First-principles data

Q: What does HSEsol give for the (11-20) surface of TiCoSi4 in R-3m (9.0 Å film)?
A: The average DOS within approximately ±0.2 eV of the Fermi level is 0.359 states/eV per atom.

Q: What does LDA give for Bi at the Sb position (site 3 of 3) in tetragonal Sr₂Pd₃CuSb₄ in P4̄m2, No. 115 (1 out of 16) (remark: doubtful: it includes the strain energy of another functional's geometry)?
A: The energy of substitution is 0.52 eV.

Task: estimate the HSE06 result for Mg4Cd6SeS3Te6 in C2.
Answer: D_calc 4.613 g/cc, average distance from each atom to its closest neighbor 2.685 Å, a 6.287 Å, lattice parameter b 31.19 Å, c 6.287 Å and conventional unit-cell parameter β 90.00 °

Task: estimate the HSE12+SOC result for triclinic HfNbTa₂C₄ in P1̄, No. 2.
Answer: average DOS within approximately ±0.4 eV of the Fermi level 0.240 states/eV per atom

Task: estimate the PBEsol result for Cd at the In position in orthorhombic Zr₄InN₂ in Cmcm, No. 63 (1 out of 4) (remark: doubtful: it relaxed to a cell whose proportions differ from the given one's by over 8%).
Answer: energy of substitution 0.39 eV

Task: estimate the PBEsol result for a (010) film of TlCdSb (about 10 Å thick, with Na for the outermost Tl).
Answer: E_vac − E_VBM 4.09 eV

Task: estimate the r2SCAN result for orthorhombic MnPd₃PtZn₃ in Pmmm, No. 47.
Answer: average DOS within approximately ±0.4 eV of the Fermi level 0.240 states/eV per atom, spin polarization near the Fermi level -15.22 %, Hill shear modulus 62.62 GPa, Young's modulus (Voigt–Reuss–Hill average) 166.6 GPa, largest local spin magnetic moment μ_spin 4.216 Bohr magnetons and energy relative to the composition-weighted average of MnPd₄Zn₃ and MnPt₄Zn₃ in their Pmmm forms -13.97 meV atom⁻¹

Q: What does PBEsol give for a tetragonal Co₂Ni(110) slab in I4/mmm, No. 139 (5.2 Å slab)?
A: The average DOS within approximately ±0.2 eV of the Fermi level is 1.486 states/eV per atom, the spin polarization near the Fermi level is -80.59 % and the largest local spin magnetic moment μ_spin is 1.942 Bohr magnetons.

Task: estimate the r2SCAN+D3(BJ)-ATM+SOC result for the (010) surface of Y2IrSi in Amm2 (4.1 Å film) (remark: doubtful: it includes the strain energy of another functional's geometry).
Answer: surface energy 1.54 J/m^2

Task: estimate the PET-OMat-S (machine-learned potential) result for an orthorhombic Zr₂CuGe₄(001) slab in Cmcm, No. 63 (7.5 Å slab).
Answer: surface energy 1.36 J/m^2

Task: estimate the PBEsol result for a neutral missing Zn atom (site 2 of 2) in orthorhombic Sr₂AuZn₃ in Fmmm, No. 69 (relative to the pure elements, supercell of 36 atoms).
Answer: defect formation enthalpy ΔHf 0.70 eV

Task: estimate the r2SCAN+D3(BJ)-ATM result for a hexagonal ScAuIn(101̄0) slab in P6₃/mmc, No. 194 (16.5 Å slab).
Answer: electron work function 3.07 eV

Q: What does HSEsol give for a thin film exposing the (110) face of AuCu₂Zn (film thickness ca. 9 Å, Miller indices {101} in the underlying tetragonal lattice, Cd substitution at the outermost Au positions) (remark: doubtful)?
A: The electron work function is 4.56 eV.

Q: What does mBJ give for monoclinic Li₅CuO₄ in C2/m, No. 12?
A: The theoretical band gap Eg is 2.26 eV.

Task: estimate the r2SCAN result for monoclinic CoNi₅ in P2/m, No. 10.
Answer: net magnetic moment μ 0.92 μ_B/atom

Task: estimate the HSE06 result for a neutral missing Sr atom (site 2 of 2) in trigonal Sr₃Cu₄As₄ in P3̄m1, No. 164 (supercell size: 33 atoms).
Answer: average DOS within approximately ±0.4 eV of the Fermi level 0.334 states/eV per atom